Rh [Fm-3m], A-type step on the (111) surface, one atomic layer in height, derived from (557) without reconstruction, steps separated by terraces of width 13.1 Å by DFT-PBEsol (remark: such dipoles came out smaller than the few measured ones) -> dipole moment per step-edge period μ_step (positive for a work function decrease) 0.151 D
MoSi2, [3-31] step on the (110) surface, C11b structure, unreconstructed, one layer high, from the vicinal (5 4 -3) surface with terraces 10.2 Å wide by DFT-PBEsol (remark: such dipoles came out smaller than the few measured ones) -> dipole moment per step-edge period μ_step (positive for a work function decrease) 0.082 D
CoSi2, open step along [11-2] on the (111) surface, fluorite structure, unreconstructed, terrace ending in a whole Si-Co-Si layer, one layer high, from the vicinal (153) surface with terraces 5.6 Å wide, second lowest-energy edge termination in PBEsol at midway chemical potentials, whose least coordinated atom is Si with 5 neighbours, stoichiometric by RPBE on rescaled PBEsol geometries (remark: such dipoles came out smaller than the few measured ones) -> dipole moment per step-edge period μ_step (positive for a work function decrease) 0.227 D
Cu [Fm-3m], densely packed step exposing a triangular microfacet (step B) on the (111) facet, one atomic layer in height, derived from (221) without reconstruction, steps separated by terraces of width 7.3 Å by DFT-PBEsol (remark: such dipoles came out smaller than the few measured ones) -> dipole moment per step-edge period μ_step (positive for a work function decrease) 0.145 D
TiN [Fm-3m], [011] step on the (100) surface, stepped (3 -1 1) surface, 4.5 Å terraces separated by unreconstructed monolayer-high steps, edge termination favored by PBEsol at the middle of the chemical potential range, least coordinated site N with 3 neighbors, 0.5 N atoms per period above the bulk-plus-terrace count by r²SCAN+rVV10 on rescaled PBEsol geometries (remark: such dipoles came out smaller than the few measured ones) -> dipole moment per step-edge period μ_step (positive for a work function decrease) -0.633 D
RuAl [Pm-3m], step along [010] on the Al-terminated (100) surface, unreconstructed, one layer high, from the vicinal (201) surface with terraces 6.0 Å wide, second lowest-energy edge termination in PBEsol at midway chemical potentials, whose least coordinated atom is Al with 8 neighbours, with 0.5 fewer Al atoms per period than the crystal and its terraces would have by r²SCAN+rVV10 on rescaled PBEsol geometries (remark: such dipoles came out smaller than the few measured ones) -> dipole moment per step-edge period μ_step (positive for a work function decrease) -0.596 D
Ru [P63/mmc], [0001] step on the (10-10) surface, one-layer step derived from non-reconstructed vicinal (6-1-50), 14.8 Å terraces capped by a narrowly spaced plane pair, second most energetically favorable edge termination at the PBEsol level, its lowest-coordination site being Ru with 5 nearest neighbors by RPBE on rescaled PBEsol geometries (remark: such dipoles came out smaller than the few measured ones) -> dipole moment per step-edge period μ_step (positive for a work function decrease) 0.398 D
Mo [Im-3m], [-111] step on the (211) surface, one atomic layer in height, derived from (523) without reconstruction, steps separated by terraces of width 11.1 Å by DFT-PBEsol (remark: such dipoles came out smaller than the few measured ones) -> dipole moment per step-edge period μ_step (positive for a work function decrease) -0.047 D